Computed values

ordered ReS₁.₅Se₀.₅, sheet
functional: r2SCAN
remark: doubtful: the cells may differ in a second way, such as a distortion that only some of them made, so their differences needn't come from the stated change
work function Φ: 4.57 eV